Computed values

| crystal | space group | system | method | remark | result |
|---|---|---|---|---|---|
| V2CuGa | P21/m | (010) surface, 6.2 Å film | HISS | - | work function 3.9 eV |
| Co3Pt3Ni2 | Immm | (100) surface, 9.1 Å film | DFT (PBEsol) | - | mean distance to the nearest neighbour 2.497 Å; distance between the film's outermost nuclei 7.264 Å; shortest distance between two atoms 2.438 Å |
| HfPdSi | Pnma | neutral H interstitial, 24-atom cell | r2SCAN meta-GGA | - | calculated gap between filled and empty levels 0.000 eV |
| IrPtGe2 | P21/m | (010) surface, 5.5 Å film | v2-sregTM | doubtful | density of states within about 0.2 eV of the Fermi level 0.487 states/eV per atom |
| Zr₂IrZn (010) | P2₁/m | film thickness 6.5 Å | r2SCAN meta-GGA | - | mean distance to the nearest neighbour 2.680 Å; distance between the film's outermost nuclei 4.791 Å; shortest distance between two atoms 2.595 Å |
| CaPdPtGe₂ (100) | I4̄m2 | film thickness 4.3 Å | HSE12s+SOC | - | work function 4.0 eV |
| Hf₅VRu₄ (110) | P4/mmm | film thickness 4.5 Å | DFT (PBEsol) | not the ground state; doubtful | density of states within about 0.2 eV of the Fermi level 0.774 states/eV per atom |
| Sr₂CdPAs (100) | Cmc2₁ | film thickness 8.7 Å | r2SCAN meta-GGA | - | ionization potential 3.7 eV |